Formula & Space group & Functional & Result \\
\hline
tetragonal Al6Pt & P4/mmm, no. 123 & r2SCAN+rVV10 & atomic volume 17 Å³/atom \\
Ag3PbO4 & Pm-3m & a learned potential, which relaxed it where DFT didn't & equilibrium volume predicted by a machine-learned interatomic potential 12.96 Å³/atom; MLIP formation energy of the MLIP-relaxed structure -0.219 eV atom⁻¹; energy above hull (E_hull) from relaxation with only a machine learning interatomic potential 203 meV atom⁻¹ \\
MgIr4Al3 & Im-3m & r2SCAN & magnetic moment per atom 0.0 Bohr magnetons per atom \\
KNa2HSe2 & P63mc & at 0 K, r2SCAN & largest component of the clamped Pockels tensor 16.60 pm/V; max. n³r^S 140.2 pm/V; clamped (n³r/ε)_max with ε along the field 15.87 pm/V \\
cubic Cl6Kr2NaPa & Fm-3m, no. 225 & r2SCAN+rVV10 & mean refractive index change per unit pressure 38.38 10⁻³ per GPa; max. stress optical coefficient (SOC) 29.6 per TPa; maximum acousto-optic figure of merit M_2 for longitudinal waves 43.39 10⁻¹⁵ s³/kg; Brillouin figure (n⁷p²/ρv)_max 284 10⁻⁹ m² s/kg \\
trigonal CNaO2Ti2 & P-3m1, no. 164 & r2SCAN+rVV10, from the optical spectrum & intraband plasma frequency 4.03 eV \\
WS4 & C2 & r2SCAN+D4 & density 4.93 g/cc; energy relative to competing phases 42 meV atom⁻¹ \\
monoclinic Br4NaY & P2/c, no. 13 & HSE06 & theoretical direct band gap 5.18 eV \\